Simulation summary

When Y₄Ru₃ (I4̄3m) is calculated with r2SCAN meta-GGA, the abs. cross section per particle volume (small sphere in water, 400–700 nm) is 14 μm²/μm³ and the abs. cross section per particle volume (small sphere in water, 700–1350 nm) is 5.7 μm²/μm³.
We ran r2SCAN meta-GGA on La₄NiB₁₄ (P4/mnc) and found that its ε_2^inter(0.5 eV) is 73, its ε_2^inter(0.75 eV) is 35, its ε_2^inter(1 eV) is 23, its ε_2^inter(1.25 eV) is 17, its ε_2^inter(1.5 eV) is 13 and its ε_2^inter(2 eV) is 9.9.
We ran HSE06 hybrid DFT on strontium magnesium diphosphate (P2₁/c) and found that its theoretical minimum direct band gap is 7.39 eV and its theoretical band gap in the presence of spin-orbit coupling is 7.39 eV.
We ran r2SCAN meta-GGA on ZrMn₆Ge₆ (P6/mmm) and found that its ⟨ε_2^inter⟩ (800–2500 nm) is 37.
We ran r2SCAN meta-GGA on Na₃Ca(CO₃)(PO₄) (P2₁/m) and found that its electron effective mass is 0.65 m0.
We ran r2SCAN meta-GGA on ordered IrGa₀.₅Al₀.₅ (P4/mmm) and found that its abs. cross section per particle volume (small sphere in water, 400–700 nm) is 14 μm²/μm³ and its abs. cross section per particle volume (small sphere in water, 700–1350 nm) is 6.3 μm²/μm³.
We ran r2SCAN meta-GGA on SrCuIn2 (Cmcm) and found that its heat of formation is -0.39 eV/atom.
When Pd₂AuSn₂ (P3̄m1) is calculated with r2SCAN meta-GGA, the mean Pd Bader volume is 18.3 Å3, the mean Au Bader volume is 21.5 Å3 and the mean Sn Bader volume is 20.3 Å3.
When nickel(III) fluoride (P2/m) is calculated with HSE06 hybrid DFT, the maximum magnitude of the atomic-sphere moment μ(Ni) is 1.76 μ_B.
We ran r²SCAN shifted to the HSE06 gap on KNa2BN2 (I4/mmm) and found that its direct optical absorption onset E_onset at 1 μm⁻¹ is 4.43 eV, its theoretical absorption edge offset above E_g is 1.34 eV, its direct optical absorption onset E_onset at 10 μm⁻¹ is 5.60 eV, its α_direct at λ = 589 nm is 0.00 per μm and its ideal solar cell efficiency η (thickness L = 0.5 μm, direct absorption) is 0.2 %.
When C7H4N2F2 (P-1) is calculated with r²SCAN+rVV10, the E(VB) − E(VB−1) is 0.24 eV.
We ran r²SCAN+rVV10 on TlSe-type In₀.₅Ga₀.₅Se and found that its onset of interband transitions is 1.51 eV, its solar absorptance α_s (opaque) is 65 %, its luminous transmittance of a 10 nm thick film is 40 %, its width of the photon-energy range with hyperbolic dispersion is 0.00 eV and its ⟨ε_2^inter⟩ (800–2500 nm) is 0.17.
We ran r2SCAN meta-GGA on LiSiS₂ (P2/m) and found that its heat of formation is -1.02 eV/atom.
When SrZn₂GaSi (Imm2) is calculated with r2SCAN meta-GGA, the silicon 3p occupation number per atom is 3.6 and the normalized first moment of the occupied Si 3p projected density of states about E_F is -3.04 eV.
When Sc4W2Si3C3 (C2/c) is calculated with r2SCAN meta-GGA, the Fermi-level DOS projected onto Sc 3d orbitals (per eV per Sc atom) is 0.36, the Fermi-level DOS projected onto W 5d orbitals (per eV per W atom) is 0.54, the Fermi-level DOS projected onto Si 3p orbitals (per eV per Si atom) is 0.19 and the Fermi-level DOS projected onto C 2p orbitals (per eV per C atom) is 0.071.
We ran r2SCAN meta-GGA on K3Tl2AcO6 (C2/m) and found that its mean K Bader volume is 19.0 Å3, its mean Tl Bader volume is 17.3 Å3, its mean Ac Bader volume is 21.5 Å3 and its mean O Bader volume is 15.6 Å3.
When monoclinic Cu2SiS3 (Cc) is calculated with r2SCAN meta-GGA, the hole mass 8° off the c-axis is 0.48 m0, the hole eff. mass (8° from bc-plane normal) is 1.4 m0 and the b-axis hole effective mass is 3.4 m0.
We ran r2SCAN meta-GGA on Cs2LiPO4 (Cmc21) and found that its bulk modulus K is 33 GPa.
We ran r2SCAN meta-GGA on C14 Laves phase ZrTc₂ and found that its Fermi-level DOS projected onto Zr 4d orbitals (per eV per Zr atom) is 0.65 and its Fermi-level DOS projected onto Tc 4d orbitals (per eV per Tc atom) is 0.92.
We ran r2SCAN meta-GGA on Zr₂AgAl₃ (R3̄m) and found that its optical reflectivity R at 450 nm is 49 %, its optical reflectivity R at 550 nm is 50 %, its optical reflectivity R at 633 nm is 50 % and its optical reflectivity R at 650 nm is 51 %.
When LaCu₃Al₂ (Cmmm) is calculated with r2SCAN meta-GGA, the Drude plasma frequency is 4.96 eV, the v_F,rms is 6.24 ×10⁵ m/s, the resistivity–mean free path product (ρλ) is 13.1 ×10⁻¹⁶ Ω m², the min. plasma freq. is 4.60 eV, the Drude plasma energy (maximum over directions) is 5.41 eV and the resistivity scaling figure of merit ρλ for the best axis is 10.9 ×10⁻¹⁶ Ω m².
We ran r2SCAN meta-GGA on Sc2Ag3Ga2 (Cmmm) and found that its mean Sc Bader volume is 12.0 Å3, its mean Ag Bader volume is 21.1 Å3 and its mean Ga Bader volume is 20.1 Å3.
When TmCr2Si2 (I4/mmm) is calculated with r2SCAN meta-GGA, the cell volume per atom is 16.5 A^3/atom.
When Hf3MnCo2 (P4/mmm) is calculated with r2SCAN meta-GGA, the magnetization is 0.16 T and the degree of spin polarisation at the Fermi energy is 61 %.